At the r²SCAN level, a recoiling Si atom in SiGe in F-43m (bonded to 4 Ge, 144-atom cell at 0 K, kicked about 3° off [111], 3° from pointing at a bonded neighbour, on a line that passes 0.1 Å from the Ge atom 2.4 Å ahead, one trajectory after a recoil of 15.7 eV) (remark: not checked against measurements) shows a maximum potential energy along the trajectory relative to the perfect crystal of 13.39 eV. At the HISS level, H_i in a-In-Ga-O (In:Ga = 1:5) (180-atom model no. 2, E$_F$ = E$_{CBM}$, chemical potential from ½H$_2$) (remark: a learned potential made the glass; not checked against measurements) shows a lowest defect formation energy over all sites, charge state +1 of -0.06 eV and a lowest formation energy over sites at charge -1, considering only hydride configurations at -1 of 0.07 eV. According to ωB97X-D3(BJ), the product-side complex on the gas-phase ligand-exchange pathway from ZrCl$_4$ + Al(CH$_3$)$_3$ to Zr(CH$_3$)Cl$_3$ + Al(CH$_3$)$_2$Cl (multiplicity = 1) has a distance between the Zr and Cl atoms whose bond is broken in the reaction of 2.58 angstrom, a MBO(Zr–Cl) for the bond broken during the reaction of 0.57, a distance between the Al and C atoms whose bond is broken in the reaction of 4.29 angstrom, a MBO(Al–C) for the bond broken during the reaction of 0.00, a Zr–C separation for the bond created by the reaction of 2.16 angstrom and a zirconium-carbon bond order from Mayer analysis for the bond that the reaction forms of 1.18. At the B2GP-PLYP-D3(BJ)//ωB97X-D3(BJ) level, the gas-phase ion-pair formation e⁻ + CF3CF2CHF2 → C2F5⁻ + CHF2⁺ + e⁻ (parent molecule: 1,1,1,2,2,3,3-heptafluoropropane) (remark: not checked against measurements) shows a thermodynamic energy threshold E$_{thr}$ at 0 K of 10.68 eV. At the transition-state theory on r²SCAN+rVV10 level, the reaction F* + HfCl4 → Cl* + HfFCl3 on F-terminated amorphous Al$_2$O$_3$ (7.2 F nm⁻²) (1.11 nm² slab cell, gas phase at 10 Pa) (remark: this method missed its lab check on sticking probabilities; a higher saddle may lie on the way; a lower path may exist; includes a rearrangement of the surface; one patch of a glass that a learned potential made; other bonds change too; the saddle may be that of another motion; the slab has a lower form; with estimated vibrations) shows a log10 of the net rate per site in s⁻¹ at 150 °C, for this reaction in the absence of competing ones of 0.7, a log10 of the net rate per site in s⁻¹ at 250 °C, for this reaction in the absence of competing ones of 3.5, a log10 of the net rate per site in s⁻¹ at 350 °C, for this reaction in the absence of competing ones of 3.5 and a log10 of the net rate per site in s⁻¹ at 450 °C, for this reaction in the absence of competing ones of 3.1. According to r²SCAN, W_i in amorphous Ta$_{50}$Si$_{20}$N$_{30}$ (optimized from starting points in the largest free-volume pockets, avg. over sites) (remark: this method missed its lab check; a learned potential made the glass; the glass settled further at some sites; single hops understate the barrier to diffusion) has a min E$_m$ (single hop) of 1.64 eV and a transition-state solution energy for the easiest hop, relative to bulk tungsten of 2.57 eV. According to HISS, Na$_{Hf}$ in m-hafnium oxide (spin state with total moment 1 μB for defect charge -2 and 0 μB for defect charge -3) (remark: one charge is never the lowest (negative U); such barriers missed their lab check, and real ones can be far lower) has a classical activation energy for electron capture at charge -2, from the CC diagram of 1.16 eV and a Marcus-theory energy barrier to electron capture, initial charge -2 of 1.38 eV. According to ωB97X-D3(BJ), the exchange reaction MoOCl$_4$(g) + SiH$_2$Cl$_2$(g) → MoH(O)Cl$_3$(g) + SiHCl$_3$(g) has a ΔS‡ (298 K, 1 bar, singlet path, vs. separated reactants) of -175.4 J/(mol K) and a change in zero-point energy on going from the free reactants to the singlet transition state of 4.6 kJ mol⁻¹. According to DFT-LDA, vacancy-compensated In-doped Pca2₁ Hf$_{0.5}$Zr$_{0.5}$O$_2$, In on 12.5% of cation sites and vacancies on 3.12% of O sites (zero external stress, one special quasi-random Hf$_{14}$Zr$_{14}$In$_4$O$_{62}$ cell, domain-wall-free switching with interchange of the spacer and polar layers) (remark: the same calculation in r2SCAN+rVV10 missed its lab check; real films switch at far lower fields) has an intrinsic coercive field for forward switching, from the steepest slope of the energy path of 7.6 MV/cm and an intrinsic coercive field from max. dE/dP along the path, backward switching of 4.2 MV/cm. According to LAK on r²SCAN geometries, an O atom (bonded to 2 In, 1 Ga and 1 Zn at 1.91 to 2.25 Å) in amorphous mixed oxide of indium, gallium and zinc in the atomic proportions 2:1:2 (quenched sample no. 3, free of defects) (remark: such values missed their lab check; a learned potential made the glass) has an electric quadrupole coupling constant C_Q of the O-17 nucleus of 1.85 MHz. According to r²SCAN+rVV10, TiO$_2$ in the rutile structure with Ti partially replaced by Al and Ta (1 and 1, respectively, in 8 formula units) (most stable candidate in the search, +2% biaxially strained (001) layer with Cm symmetry, rutile prototype axes with b ≥ a) (remark: this method missed its lab check; the cell is polar, so this may be a frozen ferroelectric's response; r2SCAN+rVV10 missed a lab check of how strain shifts anatase's soft mode; undoped rutile TiO2 comes out much too soft) has a frequency of the a-polarised soft phonon of 46 cm⁻¹, a frequency of the soft mode polarized along b of 46 cm⁻¹, a frequency of the soft mode polarized along c of 121 cm⁻¹, a fractional soft-mode contribution to ε$_{ion}$ along a of 0.15, a ratio of the soft-mode dielectric strength to the ionic permittivity along b of 0.15 and a soft-mode fraction of the ionic dielectric constant along c of 0.20. At the HISS level, interstitial H in amorphous In-Zn oxide (In:Zn = 1:1) (162-atom sample no. 6) (remark: a learned potential made the glass; not checked against measurements; the trap may ionise in a larger cell) shows a thermodynamic (+1/-1) level measured downwards from the conduction band minimum, with the site optimized separately for each charge state of -0.39 eV. At the scalar-relativistic r²SCAN level, a free pair of neutral nitrogen and argon atoms (most stable electronic state found, E = 0 for the dissociated atoms) (remark: not checked against measurements) shows an interatomic potential energy U(r) at r = 0.35 Å of 860.3 eV, an interatomic potential energy U(r) at r = 0.4 Å of 619.8 eV, an interatomic potential energy U(r) at r = 0.45 Å of 463.4 eV, an interatomic potential energy U(r) at r = 0.5 Å of 357.1 eV, an interatomic potential energy U(r) at r = 0.6 Å of 219.7 eV and an interatomic potential energy U(r) at r = 0.7 Å of 129.6 eV. At the DD-PBE0 on HSE06 geometries level, the Mg$_{Ga}$–H$_{i}$ pair in β-gallium oxide (S = 1/2 center of charge +1 and roughly C1 symmetry, on the Ga site coordinated by 6 O at 2.00 Å on average) shows a total spin-up minus spin-down population of the Ga atoms of -0.01 electrons, a total spin-up minus spin-down population of the H atoms of 0.00 electrons, a total spin-up minus spin-down population of the Mg atoms of 0.00 electrons and a total spin-up minus spin-down population of the O atoms of 1.02 electrons. According to transition-state theory on r²SCAN+rVV10, the etch step *In + *PH2 + HCl(g) → *In-Cl + PH3(g) (HCl turning PH2 into PH3; once the site has reacted with 2 HCl) on bare InP(110) (1.47 nm² cell) (remark: not checked against measurements; a higher saddle may lie on the way; the barrier may be largely the molecule's release from another site; the reference surface relaxed to a lower form) has a log10 of the rate per vacant site in s⁻¹ for barrier crossing from the gas phase, 1 Torr and 250 °C of 2.9, a log10 of the rate per vacant site in s⁻¹ for barrier crossing from the gas phase, 1 Torr and 600 °C of 2.7, a log10 of the unimolecular rate constant in s⁻¹ at 25 °C, adsorbed state to transition state of 1.8, a log10 of the unimolecular rate constant in s⁻¹ at 250 °C, adsorbed state to transition state of 6.7 and a log10 of the unimolecular rate constant in s⁻¹ at 600 °C, adsorbed state to transition state of 9.3. According to transition-state theory on rev-vdW-DF2//r²SCAN+rVV10, the reaction N-H* + HfCl4 → N-HfCl3* + HCl at a full inhibitor layer of hexafluoroacetylacetone (enol) (bound by Hhfac + NH2* → C5HO2F6* + NH3; 1.7 per nm²) on amorphous Si3N4 with 4.3 NH2 and 4.3 NH per nm² (1.16 nm² cell, gas at 10 Pa) (remark: not checked against measurements; its edge-sharing tetrahedra may be unusually reactive; one patch of a glass that a learned potential made; the slab has a lower form; with estimated vibrations) has an Arrhenius activation energy of the reaction from the adsorbed state at 250 °C of 1.61 eV, a lg(k/s⁻¹) for the reaction starting from the adsorbed state, 250 °C of -2.4, a log10 k$_r$ (reverse reaction, k$_r$ in s⁻¹) at 250 °C of 9.9 and a log10 of the fraction of impinging molecules that react at 250 °C of -15.8. At the optB88-vdW//rev-vdW-DF2 level, the elementary step cyclo[CCHCHCHCHCH]* → cyclo[CCCHCHCHCH]* + H* over Si-terminated WSi$_2$(112) (tetragonal phase) (remark: the same calculation in rev-vdW-DF2 missed its lab check) shows an E$_{TS}$ − E$_{IS}$, with the adsorbed reactant as initial state of 1.71 eV. According to r²SCAN+rVV10, Mn_3 on TiN(111) whose next N layer is fully replaced by NH (most stable structure located, not reacted with the substrate) (remark: this method missed its lab check; rests on an intact structure that is metastable against reacting with the surface; its magnetic state differs between methods; an idealized termination) has an E$_b$/n relative to isolated adatoms (positive = attractive) of 0.08 eV, an E_(N−1) + E$_1$ − E$_N$ (adsorbed clusters and isolated adatom) of 0.07 eV and an E$_b$/n relative to isolated gas-phase atoms (positive = bound) of 2.36 eV. According to r²SCAN, an In atom (with a share of the trapped electrons; neighbours O at 2.09, 2.12 and 2.19 Å; nearest metal Zn at 2.65 Å; 1.49 Å from the defect) at an O vacancy (charge 0; the missing O was bonded to 1 In and 3 Zn; nearest metals In at 1.5 Å, Zn at 2.0 Å, Zn at 2.1 Å, Zn at 2.2 Å and Ga at 3.9 Å) in glassy InGaZnO$_4$ (remark: such values missed their lab check, which had only other elements; a learned potential made the glass) has a ¹¹⁵In nuclear quadrupole coupling constant (C_Q) of -229 MHz and a quadrupolar asymmetry parameter η$_Q$ of 0.73. According to HSE06 on r²SCAN geometries (VASP), the He interstitial at the (6,2) double Shockley stacking fault on the (0001) plane in silicon carbide in P6$_3$mc (4H, Zhdanov sequence running toward the Si face, q = 0, with respect to the defect's lowest-energy site in the bulk) (remark: not checked against measurements) has a site energy at 0.3 Å from the fault center toward the anion face, next to 4 Si of 0.559 eV. At the transition-state theory on r²SCAN+rVV10 (no better than guessing on published processes) level, the initial uptake of MoCl5 after the inhibitor N,N-dimethylaniline (100 Pa; a layer with a one-molecule gap in each cell wherever it stays) on bare Mo(110) versus amorphous SiO2 with 4.1 OH per nm² (precursor at 10 Pa) (remark: this method missed its lab check on sticking probabilities; first steps on ideal surfaces, not a film's selectivity; one patch of a glass that a learned potential made; the slab has a lower form; this approach missed its lab check on selectivity; uptake on Mo(110) may be too high; uptake on SiO2 may be too low) shows a base-10 logarithm of the uptake rate on Mo(110) relative to SiO$_2$ at 250 °C of 1.0, a base-10 logarithm of the uptake rate on Mo(110) relative to SiO$_2$ at 400 °C of 1.8 and a base-10 logarithm of the uptake rate on Mo(110) relative to SiO$_2$ at 550 °C of 2.2. According to RPBE on r²SCAN geometries, Ni$_{Mo}$ in molybdenum mononitride in Pnma (remark: not checked against measurements; the perfect host can distort, which makes this less sure) has a solution energy of Ni relative to bulk Ni and bulk Mo of 1.71 eV. At the r²SCAN+rVV10 on rescaled r²SCAN geometries level, Cl$_{i}$ in tantalum carbide in Fm-3m (most stable site, Cl takes a site of C and pushes that atom out, Cl next to 6 C and 6 Ta, host C displaced off the lattice sites, Cl taken from Cl2 gas) (remark: not checked against measurements; the small cell strains the interstitial, raising its energy) shows a solution energy without ZPE correction of 8.01 eV and a ZPE-corrected solution energy (ZPE from r2SCAN) of 8.05 eV. According to optB88-vdW//rev-vdW-DF2, BHI* → BI* + H* on Mo(321) (remark: the same calculation in rev-vdW-DF2 missed its lab check; a lower path, on which other bonds change too, may exist; further bonds break past the saddle) has an E$_{TS}$ − E$_{IS}$, with the adsorbed reactant as initial state of 0.76 eV.